Simulation summary

- atomic H adsorbed on bare tetragonal W2N(001), of the β-Mo2N type, 0.68/nm² coverage: RPBE (remark: the same calculation in r2SCAN+rVV10 missed its lab check; the surface is metastable, as it has a lower form) adsorption energy (negative if bound) -2.83 eV, energy of adsorption from half an isolated H₂ molecule -0.54 eV
- the gas-phase reaction TiCl3(NH2) → TiCl2(NH2) + Cl: a collision-limit estimate on r²SCAN-D4//PBE0-D3(BJ) (remark: not checked against measurements) log10(k∞,max/s⁻¹) at 200 °C -29.2, log10(k∞,max/s⁻¹) at 300 °C -21.3, log10(k∞,max/s⁻¹) at 400 °C -15.7
- amorphous HfO₂ with 6.7 OH/nm², reaction O-H* + MoO2Cl2 → O-MoO2Cl* + HCl at a full inhibitor layer of (dimethylamino)trimethylsilane (bound by SiMe3(NMe2) + H* → SiC3H9* + C2H7N; 2.5 per nm²), slab cell with a surface area of 1.19 nm²: rev-vdW-DF2//r²SCAN+rVV10 (remark: not checked against measurements; one patch of a glass that a learned potential made) E(separated products) − E(separated reactants) -0.16 eV
- gaseous SeH(NCO)⁻, doublet, anion of: hydrido(isocyanato)selenium: ωB97X-D3(BJ) vibrational zero-point energy 0.502 eV, lowest harmonic vibrational wavenumber 61 1/cm, highest harmonic vibrational frequency 2502 1/cm